Simulation summary

- Pb4SnSeTe4 (space group R-3m): LDA (remark: doubtful: it includes the strain energy of another functional's geometry) ΔHf -0.37 eV/atom
- monoclinic HfZrCoAs(100) surface (space group P21/m), 9.9 Å slab: HISS work function φ 3.99 eV
- HgTeSe2 (space group C2/m), neutral Te-on-Hg antisite, 36-atom cell, from the pure elements: HSE06+D3(BJ) (remark: doubtful: it includes the strain energy of another functional's geometry) ΔEf 1.12 eV
- monoclinic Cd2Zn4S3Se3 (space group Pm), Sb at the Se position (site 2 of 3), on 1 of 6 sublattice sites: r2SCAN ΔE_sub 2.53 eV